DFT results

r²SCAN gives NaCuF4 (I4/mcm) a volume of 11.9 Å³/atom.

r2SCAN+rVV10 gives NaLiTlBi (F-43m) a compression modulus of 30 GPa.

HSE predicts that Cd2InAsS2 (Cmc21) has a volume of 26.5 Å³/atom.

r²SCAN predicts that the Si5C2N4(21-31) surface (P31m) (remark: may be polar) has a γ_surf of 3.02 J/m2.

r2SCAN+rVV10 gives ordered In0.2Al0.8Sb (I-4) a volume of 30.1 Å³/atom.

r²SCAN predicts that the 2H-CuAlO2(10-10) surface (P63/mmc) has an ionization potential (IP) of 4.82 eV.

r²SCAN predicts that Sc4ZrN4 (I4/m) has a ρ_ph(300 K) along the best-conducting direction (r2SCAN, SOC-corrected where applicable) of 23.52 μΩ cm.

r²SCAN gives the NiRuAl2(111) surface (P4/mmm) (non-spin-polarized) a γ_surf of 2.23 J/m2.

HSE predicts that Li2ZrWN4 (Pc) has a computed band gap of 2.73 eV.

r²SCAN gives the SnTaS2(0001) surface (P63/mmc) a γ_surf of 0.40 J/m2.

r²SCAN gives V2Mn3Fe4Si3 (P-3m1) a shear modulus μ of 163 GPa and a Young's modulus (Y) of 405 GPa.

HSE gives ordered LaTa0.5Nb0.5ON2 (Pmn21) a volume of 13.3 Å³/atom.